At the r2SCAN+rVV10 shifted to the HSE06 gap level, Fr2NaInBr6 [Fm-3m] shows a photon energy at which the direct absorption coefficient reaches 10 μm⁻¹ of 4.45 eV, a direct optical absorption coefficient α at λ = 589 nm of 0.00 per μm and an ideal solar conversion efficiency of a 0.5 micron thick PV cell without phonon-assisted absorption of 1.5 %.
At the r2SCAN shifted to the HSE06 gap level, UPtRb2O6 [Fm-3m, #225] shows a photon energy at which the direct absorption coefficient reaches 10 μm⁻¹ of 3.38 eV, a direct optical absorption coefficient α at λ = 589 nm of 0.00 per μm and an ideal solar conversion efficiency of a 0.5 micron thick PV cell without phonon-assisted absorption of 3.8 %.
According to r2SCAN shifted to the HSE06 gap, WSnO4 [P2_13, #198] has a photon energy at which the direct absorption coefficient reaches 10 μm⁻¹ of 4.74 eV, a direct optical absorption coefficient α at λ = 589 nm of 0.00 per μm and an ideal solar conversion efficiency of a 0.5 micron thick PV cell without phonon-assisted absorption of 0.0 %.
At the r2SCAN+U+rVV10 shifted to the HSE06 gap level, FeNa4Cl6F [F-43m, #216] shows a photon energy at which the direct absorption coefficient reaches 10 μm⁻¹ of 3.72 eV, a direct optical absorption coefficient α at λ = 589 nm of 0.00 per μm and an ideal solar conversion efficiency of a 0.5 micron thick PV cell without phonon-assisted absorption of 2.3 %.
According to r2SCAN+U shifted to the HSE06 gap, LiTl2CrF6 [Fm-3m] has a photon energy at which the direct absorption coefficient reaches 10 μm⁻¹ of 6.17 eV, a direct optical absorption coefficient α at λ = 589 nm of 0.00 per μm and an ideal solar conversion efficiency of a 0.5 micron thick PV cell without phonon-assisted absorption of 0.0 %.
According to r2SCAN shifted to the HSE06 gap, AgNaK2F6 [Fm-3m, #225] has a photon energy at which the direct absorption coefficient reaches 10 μm⁻¹ of 3.16 eV, a direct optical absorption coefficient α at λ = 589 nm of 0.00 per μm and an ideal solar conversion efficiency of a 0.5 micron thick PV cell without phonon-assisted absorption of 3.9 %.
At the r2SCAN shifted to the HSE06 gap level, Cs2NaLuF6 [Fm-3m] shows a photon energy at which the direct absorption coefficient reaches 10 μm⁻¹ of 10.52 eV, a direct optical absorption coefficient α at λ = 589 nm of 0.00 per μm and an ideal solar conversion efficiency of a 0.5 micron thick PV cell without phonon-assisted absorption of 0.0 %.
At the r2SCAN+rVV10 shifted to the HSE06 gap level, Sr4Li3CsCl12 [Im-3, #204] shows a photon energy at which the direct absorption coefficient reaches 10 μm⁻¹ of 7.54 eV, a direct optical absorption coefficient α at λ = 589 nm of 0.00 per μm and an ideal solar conversion efficiency of a 0.5 micron thick PV cell without phonon-assisted absorption of 0.0 %.